DFT results

5-layer WS2 slab with the stacking sequence AbA BcB AbA BaB AcA, sites lettered from the bottom, anions in capitals by r2SCAN+rVV10 -> fixed lattice constant (a = a_monolayer) 3.173 angstrom
parallel-stacked bilayer InSe switched from AbbA BccB to AbbA CaaC by interlayer sliding, at -4% biaxial strain, sites lettered from the bottom, anions in capitals by DFT (LDA) (remark: not checked against measurements) -> cell parameter a (kept at the isolated-layer value, including the applied strain) 3.793 angstrom, change in the electrostatic potential discontinuity, top-side minus bottom-side vacuum 42.8 mV, magnitude of ΔP_2D/2 on switching (out-of-plane dipole per unit area) 0.190 pC/m, barrier height along the sliding path 15.45 meV per unit cell, area-normalised energy barrier to interlayer sliding 1.240 meV/Å^2, maximum interfacial shear stress between the sliding layers 288 MPa
5-layer stack of BN in Ab Ca Bc Ab Ba stacking, sites lettered from the bottom, anions in capitals by DFT (LDA) (remark: not checked against measurements) -> fixed lattice constant (a = a_monolayer) 2.489 angstrom, potential step (top vacuum minus bottom vacuum) -446.8 mV, OOP 2D polarization (positive when pointing up) -3.956 pC/m
two-quintuple-layer α-In2Se3 slab (tetrahedral sides adjoining the van der Waals gap) during interlayer slip from AcBbA-BcCaB to AcBbA-CaAbC, at +1% biaxial strain, sites lettered from the bottom, anions in capitals by optB86b-vdW (remark: not checked against measurements; a layer's own planes slip at some shifts, so it may keep its form only by symmetry) -> cell parameter a (kept at the isolated-layer value, including the applied strain) 4.088 angstrom, change in the electrostatic potential discontinuity, top-side minus bottom-side vacuum 12.4 mV, magnitude of ΔP_2D/2 on switching (out-of-plane dipole per unit area) 0.055 pC/m
a 4-layer stack of WSe2 in AbA BcB CbC AcA stacking, sites lettered from the bottom, anions in capitals by DFT (LDA) (remark: not checked against measurements) -> fixed lattice constant (a = a_monolayer) 3.252 angstrom, potential step (top vacuum minus bottom vacuum) 0.0 mV, OOP 2D polarization (positive when pointing up) 0.000 pC/m
parallel-stacked bilayer H-MoTe2 sliding from AbA BcB to AbA CaC, at +4% biaxial strain, sites lettered from the bottom, anions in capitals by r2SCAN+rVV10 (remark: not checked against measurements) -> cell parameter a (kept at the isolated-layer value, including the applied strain) 3.678 angstrom, change in the electrostatic potential discontinuity, top-side minus bottom-side vacuum 140.8 mV, magnitude of ΔP_2D/2 on switching (out-of-plane dipole per unit area) 0.623 pC/m, binding energy between the layers 20.54 meV/Å^2, barrier height along the sliding path 22.85 meV per unit cell, area-normalised energy barrier to interlayer sliding 1.951 meV/Å^2
3-layer MoS2 with AbA BcB CbC stacking, sites lettered from the bottom, anions in capitals by rev-vdW-DF2 (remark: not checked against measurements) -> fixed lattice constant (a = a_monolayer) 3.163 angstrom, interlayer binding energy Eb per interface 22.68 meV/Å^2, potential step (top vacuum minus bottom vacuum) -63.0 mV, OOP 2D polarization (positive when pointing up) -0.558 pC/m